TiPdSi2 (space group Pmc21), (010) surface, 14.3 Å film by DFT-PBEsol -> mean distance to the nearest neighbour 2.427 Å, distance between the film's outermost nuclei 13.58 Å, shortest distance between two atoms 2.354 Å
Sn6CuAu5 (space group P-3m1), (10-10) slab, 7.5 Å thick film by DFT-PBEsol -> mean distance to the nearest neighbour 2.710 Å, distance between the film's outermost nuclei 5.906 Å, shortest distance between two atoms 2.584 Å
InPN2 (space group P3m1), sheet, 3 layers by PBE+D3(BJ) -> mean distance to the nearest neighbour 1.811 Å, height between the outermost atoms 18.24 Å, mean spacing of the layers 7.234 Å
NiFe4 (space group Fmmm), (010) slab, 8.0 Å thick film by DFT-PBE -> mean distance to the nearest neighbour 2.443 Å, distance between the film's outermost nuclei 5.989 Å, shortest distance between two atoms 2.408 Å
gamma-SnF2 (space group P41212), (001) surface, 8.2 Å film by DFT-PBEsol -> mean distance to the nearest neighbour 2.087 Å, distance between the film's outermost nuclei 6.901 Å, shortest distance between two atoms 2.083 Å
beta-GaLiO2, (010) slab, 9.6 Å thick film by DFT-r2SCAN -> mean distance to the nearest neighbour 1.840 Å, distance between the film's outermost nuclei 8.129 Å, shortest distance between two atoms 1.738 Å
SO6I2 (space group C2/c), sheet, 1 layer by PBE+D3(BJ) -> mean distance to the nearest neighbour 1.723 Å, height between the outermost atoms 1.808 Å, lattice constant a 4.676 Å, lattice constant b 15.32 Å
NbSSe (space group P-3m1), sheet, 1 layer by PBE+D3(BJ) -> mean distance to the nearest neighbour 2.510 Å, height between the outermost atoms 3.243 Å, lattice constant a 3.371 Å
alpha-WSi2, (110) slab, 6.9 Å thick film by DFT-PBE -> mean distance to the nearest neighbour 2.540 Å, distance between the film's outermost nuclei 4.673 Å, shortest distance between two atoms 2.515 Å
rock-salt ScS (space group Fm-3m), (110) slab, 7.3 Å thick film by DFT-r2SCAN -> mean distance to the nearest neighbour 2.539 Å, distance between the film's outermost nuclei 5.691 Å, shortest distance between two atoms 2.463 Å
LuLa3O6 (space group P3m1), (11-20) slab, 3.9 Å thick film by DFT-PBE -> mean distance to the nearest neighbour 2.188 Å, distance between the film's outermost nuclei 2.469 Å, shortest distance between two atoms 2.080 Å
Ga2Au, (111)-oriented film, ~14 Å thick, outermost Ga replaced by Sn by DFT-PBEsol -> mean distance to the nearest neighbour 2.645 Å, height between the outermost atoms 12.96 Å, distance from a replaced site to the nearest atom of the rest of the film 2.768 Å
Ga2TeSe (space group P6_3mc), free-standing 2D crystal, 1-layer-thick film by PBE+D3(BJ) -> mean distance to the nearest neighbour 2.519 Å, height between the outermost atoms 4.919 Å, lattice constant a 3.933 Å
B3NP2 (space group Imm2), (100) slab, 6.0 Å thick film by DFT-r2SCAN -> mean distance to the nearest neighbour 1.640 Å, distance between the film's outermost nuclei 4.900 Å, shortest distance between two atoms 1.452 Å
NiCoHfSi2 (space group I-4m2), (100) slab, 5.6 Å thick film by DFT-PBE -> mean distance to the nearest neighbour 2.334 Å, distance between the film's outermost nuclei 4.202 Å, shortest distance between two atoms 2.188 Å
rutile-type ZrO2, (001) slab, 9.7 Å thick film by DFT-PBEsol -> mean distance to the nearest neighbour 1.976 Å, distance between the film's outermost nuclei 8.179 Å, shortest distance between two atoms 1.935 Å
wurtzite InAs (space group P63mc), (10-10) surface, 7.4 Å film by DFT-PBEsol -> mean distance to the nearest neighbour 2.597 Å, distance between the film's outermost nuclei 5.606 Å, shortest distance between two atoms 2.560 Å
Ta2O5 (space group Cmmm), (010) slab, 6.6 Å thick film by DFT-r2SCAN -> mean distance to the nearest neighbour 1.927 Å, distance between the film's outermost nuclei 4.530 Å, shortest distance between two atoms 1.881 Å
AlInPAs (space group P3m1), (11-20) slab, 8.2 Å thick film by DFT-PBEsol -> mean distance to the nearest neighbour 2.414 Å, distance between the film's outermost nuclei 6.614 Å, shortest distance between two atoms 2.315 Å
Pt3Ge (space group C2/m), (010) slab, 7.8 Å thick film by DFT-PBEsol -> mean distance to the nearest neighbour 2.457 Å, distance between the film's outermost nuclei 7.179 Å, shortest distance between two atoms 2.390 Å
SnNbS4 (space group C2/m), free-standing 2D crystal, 1-layer-thick film by PBE+D3(BJ) -> mean distance to the nearest neighbour 2.474 Å, height between the outermost atoms 2.968 Å, lattice constant a 3.507 Å, lattice constant b 6.446 Å
NiIrGe2 (space group Pmn2_1), (100) slab, 3.6 Å thick film by DFT-PBE -> mean distance to the nearest neighbour 2.414 Å, distance between the film's outermost nuclei 2.580 Å, shortest distance between two atoms 2.414 Å
ferruccite (NaBF4), (001) slab, 10.4 Å thick film by DFT-r2SCAN -> mean distance to the nearest neighbour 1.548 Å, distance between the film's outermost nuclei 9.017 Å, shortest distance between two atoms 1.389 Å
Ta2Nb2Se3STe4, sheet by DFT-PBE -> mean distance to the nearest neighbour 2.615 Å, height between the outermost atoms 3.961 Å, lattice constant a 7.042 Å, lattice constant b 12.32 Å, mean distance from Se to its 3 nearest neighbours 2.602 Å, mean distance from S to its 3 nearest neighbours 2.450 Å